Computed values

Formula & System & Functional & Remark & ΔE_rxn for passivation at EF = (EC + EV)/2 of GaN (molecular O2 reservoir, negative = exothermic) [eV] & Passivation reaction energy (negative if exothermic) from H2O, releasing H2 (Fermi level at mid-gap of GaN) [eV] \\
\hline
dangling bond on a Si atom bonded to three N, with O added, near the interface of Si3N4 on the polar orientations of GaN & interface 2 between GaN (N face, (000-1)) and amorphous Si3N4, 1.0 Å into the Si3N4 & HISS & one site in one model; the site was built around H, so may be tight; a lower structure may be missing; the passivant also bonds to other atoms; its rebonding leaves an atom further out short of a bond; not checked against measurements & -2.83 & -0.07 \\